Simulation summary

lacunar spinel Nb4GaS8, neutral vacancy on the S sublattice (4-fold site), 26-atom simulation cell; DFT (LDA); D(E) averaged from about 0.4 eV below to about 0.4 eV above E_F 0.434 states/eV per atom
Mo3WCr9 (No. 160); DFT-PBEsol; atomic volume 13 Å^3/atom
HfCrAuSi2 (I-4m2); DFT-PBEsol; net magnetic moment μ 0.3 μB/atom
Fe2CoPd8 (C2/m); DFT-PBEsol; largest local magnetic moment (spin contribution) 3.137 Bohr magnetons
Ag2VAsO6 (P-1); DFT-r2SCAN; a 6.378 Å; cell parameter along the b axis 6.425 Å; length of lattice vector c 7.100 Å
Mo5Si3 (C2/c), Au substituting for Mo (6-fold site), 1 in 20; MS-PBEl (remark: doubtful: it includes the strain energy of another functional's geometry); substitution energy E_sub 2.0 eV
Ti2Pd2InBi(110) surface (No. 122), 8.8-Å-thick slab; WC (remark: doubtful: it includes the strain energy of another functional's geometry); surface formation energy 1.6 J m-2
Sr3SiO5 (No. 130); SevenNet-0 (machine-learned potential); E_form -3.0 eV/atom